{"formula": "InGaZnO₄ in the amorphous state", "case": "O atom (bonded to 1 In, 1 Ga and 1 Zn; 2.82 Å from the defect) at interstitial H (charge +1; as a hydroxyl; nearest metals In at 2.5 Å, In at 2.7 Å, In at 2.7 Å, Ga at 2.7 Å and Ga at 2.8 Å)", "xc": "LAK on r²SCAN geometries", "remark": "such values missed their lab check; a learned potential made the glass", "quadrupole coupling C_Q of ¹⁷O [MHz]": 4.10}
{"formula": "amorphous 1:2:1 indium-gallium-zinc oxide", "case": "O atom (bonded to 2 In and 1 Ga; 3.04 Å from the defect) at interstitial H (charge +1; as a hydroxyl; nearest metals Ga at 2.4 Å, In at 2.6 Å, In at 2.7 Å, In at 2.9 Å and In at 3.0 Å)", "xc": "LAK on r²SCAN geometries", "remark": "such values missed their lab check; a learned potential made the glass", "quadrupole coupling C_Q of ¹⁷O [MHz]": 3.71}